DFT results

Crystal; Space group; System; Theory; Result
ScGaO3; C2/m; N substituting for O (next to 1 Ga and 2 Sc), 16.7% N; r2SCANh; "theoretical gap between the highest occupied and lowest unoccupied levels 1.766 eV; total spin magnetic moment of the cell 1 Bohr magnetons; largest local magnetic moment (spin contribution) 0.583 Bohr magnetons"
WMo₃S₃Te₅; Cm; neutral molybdenum vacancy defect (site 1 of 3), 24-site supercell; DFT-LDA; theoretical gap between the highest occupied and lowest unoccupied levels 0.041 eV
In₂Ga₂Se₃Te; R3m; bismuth substitutional on selenium (site 1 of 3), 1/12 substitution; DFT (PBE); theoretical gap between the highest occupied and lowest unoccupied levels 0.000 eV
MgZnCl4; P-4m2; Se substituting for Cl (next to 2 Zn), 3.12% Se; PBE0@PBE; "theoretical gap between the highest occupied and lowest unoccupied levels 3.016 eV; total spin magnetic moment of the cell 1 Bohr magnetons; largest local magnetic moment (spin contribution) 0.372 Bohr magnetons"
Si₂N₂O; Cmc2₁; antimony substitutional on silicon, 1/12 substitution; PBE0@PBE; "theoretical gap between the highest occupied and lowest unoccupied levels 2.332 eV; total spin magnetic moment of the cell 1 Bohr magnetons; largest local magnetic moment (spin contribution) 0.193 Bohr magnetons"
Sb₄Te₅Se; P1; arsenic substitutional on tellurium (site 2 of 5), 1/20 substitution; r2SCAN meta-GGA; theoretical gap between the highest occupied and lowest unoccupied levels 0.000 eV
Li2GeTeO6; R3; neutral Te vacancy, 40-atom cell; PBE0@PBE; "theoretical gap between the highest occupied and lowest unoccupied levels 2.677 eV; total spin magnetic moment of the cell 6 Bohr magnetons; largest local magnetic moment (spin contribution) 0.454 Bohr magnetons"
HfTiS₂Se₂; -; bromine substitutional on sulfur in a sheet, biaxial strain ε∥ = -1.6%, Br doping level 25%; DFT (PBEsol); theoretical gap between the highest occupied and lowest unoccupied levels 0.000 eV